Computed values

r2SCAN predicts that InCuSeS (#1) (P1 ordering, 58% unlike pairs) has an E_form of -0.57 eV atom⁻¹. MS2 gives La3Ag4SbO4S4 (#107) (remark: doubtful: it includes the strain energy of another functional's geometry) an E_form of -1.75 eV atom⁻¹. r2SCAN+D3(BJ) predicts that Sn3Si6C (#44) (remark: doubtful: it includes the strain energy of another functional's geometry) has an E_form of 0.37 eV atom⁻¹. r2SCAN predicts that Mn2Ni3Co (#156) (remark: doubtful: it includes the strain energy of another functional's geometry) has an E_form of 0.20 eV atom⁻¹. BLYP predicts that Sc2MnIr2NiAl2 (P-4m2) (remark: doubtful: it includes the strain energy of another functional's geometry) has an E_form of -0.76 eV atom⁻¹. HSE06 predicts that Y2Fe2In (Cmmm) has an E_form of 0.33 eV atom⁻¹. r2SCAN gives Cs2SnH5F (I4mm) an E_form of -0.61 eV atom⁻¹. LDA gives CoNiK2H6 (#164) (remark: doubtful: it includes the strain energy of another functional's geometry) an E_form of -0.32 eV atom⁻¹. PBEsol gives Nb2SiC (#194) an E_form of -0.65 eV atom⁻¹. LDA predicts that B5AlN4As2 (#146) (remark: doubtful: it includes the strain energy of another functional's geometry) has an E_form of -0.58 eV atom⁻¹. PBEsol predicts that Ag2AuIn4 (C2/m) has an E_form of -0.07 eV atom⁻¹. rVV10 gives WTaS2Se2 (#164) an E_form of -0.79 eV atom⁻¹. r2SCAN predicts that K5Br4I (#12) has an E_form of -2.02 eV atom⁻¹. PET-OMat-S (machine-learned potential) gives Al6Ag2NiCo (#38) an E_form of -0.17 eV atom⁻¹. BEEF-vdW gives FeCu4S5 (I-4) an E_form of -0.30 eV atom⁻¹. rVV10 gives C18H8O4 (#14) an E_form of -0.19 eV atom⁻¹.